GGA-PBE gives indium replacing silicon in Mo5B2Si [Fmmm] (substitution level 1/4) (remark: doubtful: it includes the strain energy of another functional's geometry) a substitution energy E_sub of 3.43 eV.
GGA-PBEsol predicts that a thin (001)-oriented layer of AuCu5 (parent-cubic {111} orientation, with a thickness of about 13 Å) has an electron work function of 4.54 eV.
GGA-PBE gives Hf5SnC6 [P-62m] a ΔEf of -0.39 eV/atom.
GGA-PBE predicts that a (10-10) slab of NiAs-type AuSn (film 11.5 angstroms in thickness) has a γ_surf of 0.54 J m⁻².
optB88-vdW gives a (110) slab of MgLaAuAl [F-43m] (film 10.2 angstroms in thickness) (remark: doubtful: it includes the strain energy of another functional's geometry) a γ_surf of 0.93 J m⁻².
MACE-MPA-0 (machine-learned potential) gives InAlGa2O6 [R3] a Debye temperature ΘD from the average sound velocity of 564.8 K.
PBE+D3 predicts that a neutral S vacancy (site 2 of 3) in Sn2S3Te [P3m1] (24-atom cell, from the pure elements) (remark: doubtful: it includes the strain energy of another functional's geometry) has an E_f of 1.61 eV.
GGA-PBE gives ZrO2 [P42/nmc] a computed largest eigenvalue gap in the neighborhood of the Fermi level of 4.051 eV and a computed E_gap (HOMO-LUMO) of 4.051 eV. In the lab, ZrO2 (P42/nmc) shows a band gap of 5.8 eV (tetragonal).
HSE06@PBE gives arsenic replacing phosphorus (site 3 of 5) in ordered Ga0.2Al0.8P [Cm] (substitution level 1/15) a computed largest eigenvalue gap in the neighborhood of the Fermi level of 2.197 eV and a computed E_gap (HOMO-LUMO) of 2.197 eV.
RPBE gives BaSrTiSnO6 [F-43m] (remark: doubtful: it includes the strain energy of another functional's geometry) a ΔEf of -2.49 eV/atom.
GGA-PBE gives a (110) slab of monoclinic Nb6C5 [C2/m] (film 4.5 angstroms in thickness) a γ_surf of 2.76 J m⁻².
PW91 predicts that a (10-10) slab of ordered Hf0.5Zr0.5C [R-3m] (film 5.7 angstroms in thickness) has a mean density of states in a window of roughly ±0.2 eV centred on EF of 0.650 states/eV per atom.
GGA-PBEsol predicts that copper replacing manganese in Mg3MnTe4 [P-4m2] (substitution level 1/4) has a M_tot per cell of 4 μ_B and a highest spin moment of any atom of 4.481 μ_B.
GGA-PBE gives SnGeSi2O8 [C2] an effective mass of electrons of 0.63 m_0.
PET-OMat-S (machine-learned potential) gives chalcopyrite AgGaTe2 a ΔEf of -0.29 eV/atom. In experiments on it, the formation enthalpy is -140.2 kJ/mol.
GGA-PBEsol gives a 2D sheet of ordered W0.5Mo0.5Te2 [C2/m] (thickness 1 layer) a computed min. direct gap of 1.101 eV.
GGA-PBEsol gives the (11-20) surface of rhombohedral Sb [R-3m] (8.7 Å film) a γ_surf of 0.45 J m⁻².
DFT-LDA gives a neutral missing nickel atom in CoNiSi4 [R-3m] (vs. pure elements, 24 atoms/cell) an E_f of 2.78 eV.
GGA-PBEsol gives the (010) surface of AuAl [P21/m] (3.5 Å film) (remark: doubtful) a mean density of states in a window of roughly ±0.4 eV centred on EF of 0.418 states/eV per atom.
SevenNet-0 (machine-learned potential) predicts that a (11-20) slab of SrGeTeS6 [P312] (film 6.3 angstroms in thickness) (remark: doubtful: the cells may differ in a second way, such as a distortion that only some of them made, so their differences needn't come from the stated change) has a γ_surf of -0.19 J m⁻².
DFT-LDA predicts that a 2D sheet of CrCl3 [C2/m] (2L) (remark: doubtful: it includes the strain energy of another functional's geometry) has a cleaving energy of 0.12 J m⁻².
MACE-MPA-0 (machine-learned potential) gives boron replacing carbon in TiAlC2 [R-3m] (substitution level 1/14) a substitution energy E_sub of 0.97 eV.
DFT-LDA predicts that a (100) slab of ordered Ta0.5Nb0.5Sb [Imm2] (film 7.3 angstroms in thickness) has an average nearest-neighbour interatomic distance of 2.739 Å, a geometric slab thickness excluding atomic radii of 6.035 Å and a minimum atomic pair distance r_min of 2.622 Å.
GGA-PBE gives CoNiGeSi [Pmm2] a mean atomic volume of 12.3 A^3/atom.
TPSS predicts that gold replacing cadmium in defect chalcopyrite CdGa2Se4 (substitution level 1/5) (remark: doubtful: the moment doesn't fit the electron count, so bands are partly filled on this k-mesh) has a M_tot per cell of 0.552 μ_B and a highest spin moment of any atom of 0.115 μ_B.
GGA-PBE predicts that Ta2NbN3 [Amm2] has a mean density of states in a window of roughly ±0.4 eV centred on EF of 0.080 states/eV per atom.
vdW-DF-cx gives PbSiGeC [I212121] (remark: doubtful: it includes the strain energy of another functional's geometry) an energy relative to the composition-weighted average of PbSiGe2 and PbSiC2 in their P-4m2 forms of 104.3 meV per atom.
LAK gives Sn substituting for As in Al2AsSb [P3m1] (1 in 9) (remark: doubtful: it includes the strain energy of another functional's geometry) a substitution energy E_sub of 2.10 eV.
r2SCAN meta-GGA predicts that MoOSe [P213] has a mean density of states in a window of roughly ±0.4 eV centred on EF of 0.877 states/eV per atom.
PBE+D3(BJ) predicts that I substituting for Te (site 2 of 4) in NbW3Se2S2Te4 [Pm] (12.5% I) (remark: doubtful: the average over energy may be far from the value at the Fermi level itself, and can even change the other way) has a mean density of states in a window of roughly ±0.4 eV centred on EF of 0.325 states/eV per atom.
GGA-PBE gives a (110) slab of zinc blende GaP (film 3.9 angstroms in thickness) an average nearest-neighbour interatomic distance of 2.305 Å, a geometric slab thickness excluding atomic radii of 2.346 Å and a minimum atomic pair distance r_min of 2.305 Å.
GGA-PBE predicts that ordered Sn0.5Ge0.125Si0.375 [Pmm2] has a ΔEf of 0.13 eV/atom.